Calculated properties

Task: estimate the PET-OMAD-S (machine-learned potential) result for Hf2Nb2CN (Cmmm) (remark: without LO-TO splitting).
Answer: highest optical phonon frequency at Γ 668 cm⁻¹

Task: estimate the DFT (PBEsol) result for CuAlSnS4 (I-4) (remark: without LO-TO splitting).
Answer: highest optical phonon frequency at Γ 437 cm⁻¹

Task: estimate the hybrid DFT (HSE06) result for FeSi-type ruthenium monosilicide (uniaxial [110] strain of +1%, laterally clamped) (remark: without LO-TO splitting).
Answer: highest optical phonon frequency at Γ 457 cm⁻¹

Q: What does DFT (r2SCAN) give for Be3CdZn3Se7 (R3m) (remark: without LO-TO splitting)?
A: The highest optical phonon frequency at Γ is 552 cm⁻¹.

Task: estimate the DFT (PBEsol) result for ScInN2 (R-3m) (under 15 GPa) (remark: without LO-TO splitting).
Answer: highest optical phonon frequency at Γ 633 cm⁻¹

Q: What does DFT (PBEsol) give for Ba3Ti2S6 (I4/mmm) (+1% isotropic strain within the (001) plane) (remark: without LO-TO splitting)?
A: The highest optical phonon frequency at Γ is 391 cm⁻¹.

Q: What does r2SCAN+D3(BJ) give for MgPt3S8 (R-3m) (remark: without LO-TO splitting)?
A: The highest optical phonon frequency at Γ is 355 cm⁻¹.

Q: What does DFT (r2SCAN) give for CsRbBr2 (R-3m) (under 3 GPa) (remark: without LO-TO splitting)?
A: The highest optical phonon frequency at Γ is 116 cm⁻¹.